Computed values

## CsCdBr3 [P63/mmc], Al substituting for Cd, 1 in 6
PBEsol results
unit-cell edge length a: 7.569 Å
cell length c: 6.697 Å
average nearest-neighbor distance at the 6-coordinate dopant site: 2.538 Å
change in cell volume per atom: -1.410 %

## CoAl6, (001) slab, about 13 Å thick
optB86b-vdW results
near-Fermi-level density of states (DOS, window half-width ≈ 0.2 eV): 0.444 states/eV per atom

## rhombohedral LaOF [R-3m], (0001) surface, 20.1 Å film
HSE06@PBE results
computed minimum direct energy gap: 6.371 eV

## Hf3ZrS5Se3 [Pm], sheet, 1 layer
HSE06@PBE results
electron affinity: 4.8 eV

## InGaN2 [P3m1], neutral vacant Ga site (site 2 of 2), 32-atom cell
PBE results
total spin magnetic moment of the cell: 2.916 μB
largest atomic spin magnetic moment: 0.805 μB

## LaAlFe2O6 [R32]
r2SCAN results
remark: doubtful: it includes the strain energy of another functional's geometry
ΔEf: -2.3 eV per atom

## Ga3N2As [Imm2], (100) slab, 5.1 Å film
PBEsol results
electron affinity: 4.3 eV

## BaSr3F4I4 [I4mm]
PBE results
density ρ: 4.418 g/cm^3
mean nearest-neighbour distance: 2.850 Å
unit-cell edge length a: 6.134 Å
cell length c: 19.66 Å
average distance from Ba to its 4 nearest neighbors: 2.697 Å
average distance from Sr to its 4 nearest neighbors: 2.532 Å

## Li3Sb [P63/mmc], (11-20) surface, 4.6 Å film
PBE results
VBM depth below vacuum: 3.2 eV
experimental value: Li3Sb (α, Na3As type, P63/mmc): ionisation energy = 3.9 eV (photoemissive threshold)

## HfO2 [P42/nmc]
r2SCAN results
computed electronic band gap: 5.3 eV
experimental value: HfO2 (monoclinic, P21/c): band gap = 6.0 eV (approximate)

## BaMnGe [P4/nmm], (100) slab, 9.9 Å film
rev-vdW-DF2 results
remark: doubtful: this method may have relaxed the cell to another structure than the given one
magnetic moment: 0.3 Bohr magnetons per atom

## CoFe [Pm-3m], (110) slab, 11.9 Å film
PBEsol results
surface formation energy: 2.6 J/m^2